{"formula": "Ti₂Pt₂S₃Se₅", "sg": "Pm", "case": "neutral Pt monovacancy (V_{Pt}) (site 2 of 2), supercell of 24 atoms", "xc": "LDA", "average DOS within approximately ±0.4 eV of the Fermi level [states/eV per atom]": 0.386}